{"compound": "PbSe", "system": "isolated sheet, +1% uniaxial strain in its plane, at right angles to a shortest lattice vector", "method": "PBEsol", "lowest q = 0 optical phonon frequency ν_opt (minus sign if imaginary) [cm-1]": 35.54}
{"compound": "Sc2InGa3N6", "space_group": "P31m", "method": "PET-OMat-S (machine-learned potential)", "lowest q = 0 optical phonon frequency ν_opt (minus sign if imaginary) [cm-1]": 117.4}
{"compound": "Hg3Zn3STe5", "space_group": "P3m1", "method": "Stillinger-Weber (force field)", "lowest q = 0 optical phonon frequency ν_opt (minus sign if imaginary) [cm-1]": 22.06}
{"compound": "B1 TaC", "system": "-1.6% biaxial strain in the (001) plane", "method": "PET-OMAD-S (machine-learned potential)", "lowest q = 0 optical phonon frequency ν_opt (minus sign if imaginary) [cm-1]": 534.1}
{"compound": "ordered Mg0.75Zn0.25O", "space_group": "Cmmm", "system": "-2.4% uniaxial strain along [010], other dimensions held", "method": "PET-OMat-S (machine-learned potential)", "lowest q = 0 optical phonon frequency ν_opt (minus sign if imaginary) [cm-1]": 147.4}
{"compound": "Ag3Zn3Pb2", "space_group": "Pmm2", "method": "PET-OMat-S (machine-learned potential)", "lowest q = 0 optical phonon frequency ν_opt (minus sign if imaginary) [cm-1]": 26.97}
{"compound": "Cd3Hg3SeTe5", "space_group": "Cm", "method": "PET-OMat-S (machine-learned potential)", "lowest q = 0 optical phonon frequency ν_opt (minus sign if imaginary) [cm-1]": 20.03}
{"compound": "WS2", "system": "isolated sheet, on the lattice of WSe2", "method": "rev-vdW-DF2", "lowest q = 0 optical phonon frequency ν_opt (minus sign if imaginary) [cm-1]": 277.5}
{"compound": "ordered Mg0.5Zn0.5SnO3", "space_group": "R3", "method": "SevenNet-0+D3(BJ) (machine-learned potential)", "lowest q = 0 optical phonon frequency ν_opt (minus sign if imaginary) [cm-1]": 124.5}
{"compound": "MgSnSeTe", "space_group": "R3m", "method": "PET-OMat-S (machine-learned potential)", "lowest q = 0 optical phonon frequency ν_opt (minus sign if imaginary) [cm-1]": 65.68}
{"compound": "TiSi2O6", "space_group": "C222", "system": "-1.6% uniaxial strain along [010]", "method": "PBE", "lowest q = 0 optical phonon frequency ν_opt (minus sign if imaginary) [cm-1]": -53.50, "relative permittivity εr (electronic contribution, averaged over directions)": 2.756}
{"compound": "SrSn2As2", "space_group": "R-3m", "system": "+1.6% biaxial strain in the (0001) plane", "method": "MACE-MPA-0 (machine-learned potential)", "lowest q = 0 optical phonon frequency ν_opt (minus sign if imaginary) [cm-1]": 53.76}